Calculated properties

RbK3Tl2I6 (No. 5) by SOGGA → heat of formation -1.29 eV per atom
LaAuZn2 (No. 160) by WC (remark: doubtful: it includes the strain energy of another functional's geometry) → heat of formation -0.43 eV per atom
KRbLiVTe4 (No. 82) by r²SCAN → heat of formation -0.82 eV per atom
Sr3Al2SnGe (Imm2) by BLYP → heat of formation -0.67 eV per atom
LuSc2AlN4 (R3m) by r²SCAN → heat of formation -1.88 eV per atom
AlPtCu4 (No. 216) by r²SCAN → heat of formation -0.17 eV per atom
MoSnS2Te2 (C2) by TM (remark: doubtful: it includes the strain energy of another functional's geometry) → heat of formation -0.12 eV per atom
HfFeIrZn (F-43m) by GGA-PBEsol → heat of formation -0.39 eV per atom
Ba3WO6 (C2/m) by r2SCAN+D3(BJ)-ATM (remark: doubtful: it includes the strain energy of another functional's geometry) → heat of formation -2.95 eV per atom
SnSi3GeO9 (No. 5) by GGA-PBEsol → heat of formation -2.34 eV per atom
LaYRu4 (No. 216) by mBEEF (remark: doubtful: it includes the strain energy of another functional's geometry) → heat of formation -0.19 eV per atom
LuZnPO (No. 166) by GGA-PBEsol → heat of formation -1.86 eV per atom